DFT results

| compound | space group | method | formation energy [eV/atom] |
|---|---|---|---|
| Ca2CdO3 | Immm | HSE | -2.4 |
| AgAt | F-43m | HSE | -0.6 |
| cubic Li2PdH6 | Fm-3m | PET-OMAD-S (machine-learned potential) | -0.3 |
| trigonal PbSi2Ge3 | P3m1 | HSE | 0.2 |